4H-SiC in P63mc, Cl on C's site next to interstitial F, 4H polytype, charge -1, spin 1/2, on the hexagonal site of C, about C1 symmetry, nucleus: Si with 3 C at 1.83 to 1.84 Å, 1 Cl at 2.53 Å and 2 Si at 2.64 Å, with the most spin by DFT-HSE06 -> net unpaired spin inside the atomic Voronoi polyhedron 0.317 electrons, s contribution to the site's PAW-sphere spin magnetisation 0.012 electrons, net p-electron spin within the atom's projector augmented-wave sphere 0.139 electrons, integrated d spin density inside the atomic PAW sphere 0.011 electrons
(101) BaO₃Ti surface in P4mm, tetragonal perovskite structure, 17.2 Å slab, relaxed in the 1×1 cell, cut between atomic planes 0.05 Å apart, with O outermost on both sides, on one of the slab's two faces, for the O atom 1.16 Å below the outermost atom by DFT-r2SCAN (remark: in r2SCAN the structure is unstable, or nearly so, even before it's strained; may depend on the slab's thickness) -> outward displacement from the ideal bulk position 0.05 angstrom, in-plane displacement from the bulk position 0.30 angstrom, partial charge from Bader analysis -1.33 e, shortest oxygen-titanium distance 2.026 angstrom
aqueous [Pt(SO4)(OH)2(H2O)3], octahedral, singlet, ligand bound by 1 sulfuryl O; ligand, in any protonation state: sulfate by B3LYP-D4/C-PCM with no outer waters -> oxygen–hydrogen bond length for the most positive hydrogen 0.978 angstrom, zero-point energy 323.1 kJ mol⁻¹, coordination number of Pt 6
Ru at the coincidence interface of Rh(111) with N-terminated TiN(111), most stable site, one solute atom per 1.00 nm², matched at 16:13 surface cells, rotated by 13.9°, TiN strained by -0.4% and -0.4% by DFT-r2SCAN (remark: an idealized interface, with no sites tried inside the TiN) -> nearest Rh neighbour distance from the Ru solute 2.64 angstrom, QTAIM charge of the Ru solute 0.28 e, V_Vor(Ru solute) 13.4 Å^3